compound	system	method	remark	onset of the O K-edge absorption (where the cross-section reaches 0.25 Mb) [eV]	centroid of the O K-edge absorption (over 528 to 548 eV) [eV]	peak energy of the O K-edge absorption (1st of 4 peaks) [eV]	peak energy of the O K-edge absorption (2nd of 4 peaks) [eV]	peak energy of the O K-edge absorption (3rd of 4 peaks) [eV]	peak energy of the O K-edge absorption (4th of 4 peaks) [eV]
InGaZnO4 with an amorphous structure	O atom (neighbours Zn at 1.90 Å (which has 4 O), Zn at 1.93 Å (5 O), In at 2.05 Å (5 O)), defect-free quenched configuration #3, spectral broadening 1 eV, measured ZnO peak used as the energy calibration standard	r²SCAN with a full core hole	such values missed their lab check; a learned potential made the glass	531.62	538.72	534.7	536.7	542.4	546.6